Calculated properties

ordered Mg$_{0.5}$Cd$_{0.25}$Zn$_{0.25}$Te (space group P$\bar{4}$m2), (110) biaxial strain, ε$_{∥}$ = +3%, ε$_{⊥}$ = 0 by DFT (PBEsol) (remark: without LO-TO splitting) → ω$_{max}$(Γ) 270 1/cm
hexagonal Mn3Ge (space group P63/mmc), +2.4% biaxial strain in the (0001) plane by DFT (PBEsol) (remark: without LO-TO splitting) → ω$_{max}$(Γ) 314 1/cm
Al$_{3}$P$_{2}$Sb (space group I$\bar{4}$m2) by DFT (r2SCAN) (remark: without LO-TO splitting) → ω$_{max}$(Γ) 422 1/cm
ordered Sc$_{0.5}$In$_{0.25}$Al$_{0.25}$N (space group Pm), [010] axis strained uniaxially by +2% by DFT (PBEsol) (remark: without LO-TO splitting) → ω$_{max}$(Γ) 662 1/cm
BaHfSb2 (space group R-3m), on the lattice of BaHfAs2 by PET-OMat-S (machine-learned potential) (remark: without LO-TO splitting) → ω$_{max}$(Γ) 180 1/cm
AsF$_{4}$ (space group P1), pressure: 3 GPa by HSE06+D3(BJ) (remark: without LO-TO splitting) → ω$_{max}$(Γ) 785 1/cm
Ti$_{2}$N (space group R$\bar{3}$m), with the lattice vectors of Mo$_{2}$N by hybrid DFT (HSE06) (remark: without LO-TO splitting) → ω$_{max}$(Γ) 678 1/cm
Mg$_{3}$MoP$_{4}$ (space group Pmn2$_{1}$), [100] axis strained uniaxially by -0.5% by DFT (r2SCAN) (remark: without LO-TO splitting) → ω$_{max}$(Γ) 427 1/cm
GeSbTe$_{3}$ (space group P2$_{1}$/m) by rVV10 (remark: without LO-TO splitting) → ω$_{max}$(Γ) 168 1/cm
MgHf$_{2}$C (space group R3m) by DFT (PBEsol) (remark: without LO-TO splitting) → ω$_{max}$(Γ) 612 1/cm
Sr$_{2}$Y$_{2}$AgAuSe$_{2}$Te$_{4}$ (space group Amm2) by DFT (PBEsol) (remark: without LO-TO splitting) → ω$_{max}$(Γ) 172 1/cm
ordered Ga$_{0.875}$Al$_{0.125}$S (space group P3m1), [11$\bar{2}$0] axis strained uniaxially by +0.5% by PET-MAD-S 1.6+D3(BJ) (machine-learned potential) (remark: without LO-TO splitting) → ω$_{max}$(Γ) 445 1/cm
pyrite-type GeN$_{2}$, pressure: 5 GPa by DFT (PBEsol) (remark: without LO-TO splitting) → ω$_{max}$(Γ) 1013 1/cm
K$_{2}$ScSbTe$_{3}$S (space group Pm), [001] axis strained uniaxially by +1.2% by DFT (r2SCAN) (remark: without LO-TO splitting) → ω$_{max}$(Γ) 248 1/cm
BaPtAu$_{4}$ (space group Cmmm), pressure: 2 GPa by SevenNet-0 (machine-learned potential) (remark: without LO-TO splitting) → ω$_{max}$(Γ) 143 1/cm
ZrRuI6 (space group P31m) by rVV10 (remark: without LO-TO splitting) → ω$_{max}$(Γ) 194 1/cm